Simulation summary

With HSE06, as a correction to r2SCAN+rVV10, we obtain for the (011) surface of BiHgF8 (P-1) (remark: a learned potential puts a cut that couldn't be used 0.08 J/m² lower) a HSE06 ionization potential of 10.70 eV and a hybrid-functional (HSE06) electron affinity at the most stable facet of 7.71 eV.
With HSE06, as a correction to r2SCAN+rVV10, we obtain for orthorhombic Ga(OH)2F (100) (P2_12_12_1, No. 19) (atoms: as cut, against: InP) a HSE06 ionization potential of 9.76 eV and an EA (HSE06) of 3.78 eV.
With HSE06, as a correction to r2SCAN+rVV10, we obtain for the (001) face of orthorhombic nickel manganese fluoride (NiMnF8) (Pmmn, No. 59) a HSE06 ionization potential of 11.70 eV and a hybrid-functional (HSE06) electron affinity at the most stable facet of 8.76 eV.
Calculations on orthorhombic GaOF (010) (Pnma, No. 62) (against: GaAs) with HSE06, as a correction to r2SCAN+rVV10 yield a HSE06 ionization potential of 9.24 eV and an EA (HSE06) of 4.52 eV.
Calculations on tetragonal CsKLiCuTe2 (001) (P-4m2, No. 115) with HSE06, as a correction to r2SCAN yield a HSE06 ionization potential of 1.80 eV and an EA (HSE06) of -0.22 eV.
Calculations on the (101) surface of CuMgF6 (P-1) with HSE06, as a correction to r2SCAN+rVV10 yield a HSE06 ionization potential of 11.08 eV and a hybrid-functional (HSE06) electron affinity at the most stable facet of 9.32 eV.
Calculations on the (01-12) face of rhombohedral magnesium tin fluoride (MgSnF6) (R-3, No. 148) (against: CdTe) with HSE06, as a correction to r2SCAN+rVV10 yield a HSE06 ionization potential of 12.58 eV and an EA (HSE06) of 5.08 eV.
Calculations on the (100) surface of Al2Ge2TeO10 (P42/mnm) with HSE06, as a correction to r2SCAN+rVV10 yield a HSE06 ionization potential of 9.64 eV and an EA (HSE06) of 5.89 eV.
Calculations on monoclinic CaLaNiTaO6 (010) (Pc, No. 7) (against: GaAs) with HSE06, as a correction to r2SCAN+U (remark: about 0.4 eV more on a face of like energy) yield a HSE06 ionization potential of 7.07 eV and an EA (HSE06) of 1.90 eV.
With HSE06, as a correction to r2SCAN+U+rVV10, we obtain for the (0001) face of trigonal sodium molybdenum fluoride (Na2Mo3F20) (P-3, No. 147) a HSE06 ionization potential of 11.76 eV and a hybrid-functional (HSE06) electron affinity at the most stable facet of 7.91 eV.
With HSE06, as a correction to r2SCAN+rVV10, we obtain for the (001) surface of AgCd4Al(BF4)4F12 (P-1) a HSE06 ionization potential of 12.22 eV and a hybrid-functional (HSE06) electron affinity at the most stable facet of 10.33 eV.
With HSE06, as a correction to r2SCAN+rVV10, we obtain for rhombohedral (NH4)2ThW6(S2)6(S6)S2Br14 (10-14) (R-3, No. 148) (against: water) a HSE06 ionization potential of 6.01 eV and an EA (HSE06) of 2.92 eV.
Calculations on zircon-type ScVO4 (100) (I4_1/amd, No. 141) with HSE06, as a correction to r2SCAN+rVV10 yield a HSE06 ionization potential of 8.97 eV and a hybrid-functional (HSE06) electron affinity at the most stable facet of 4.80 eV.
Calculations on the (100) surface of ZnSnF6 (Fm-3m) with HSE06, as a correction to r2SCAN+rVV10 (remark: the crystal distorts in a learned potential) yield a HSE06 ionization potential of 11.66 eV and a hybrid-functional (HSE06) electron affinity at the most stable facet of 5.62 eV.
Calculations on the (0001) surface of TbH2Cl (R-3m) with HSE06, as a correction to r2SCAN+rVV10 (remark: 4f levels left out) yield a HSE06 ionization potential of 5.59 eV and a hybrid-functional (HSE06) electron affinity at the most stable facet of 3.14 eV.
Experimentally, SiC (6H, P63mc) has an electron affinity of 3.45 eV. Experimentally, SiC (cubic, F-43m) has an ionisation energy of 7 eV (photoemission threshold). With HSE06, as a correction to r2SCAN+rVV10, we obtain for rhombohedral SiC (11-20) (R3m, No. 160) (against: water) a HSE06 ionization potential of 6.31 eV and an EA (HSE06) of 3.42 eV.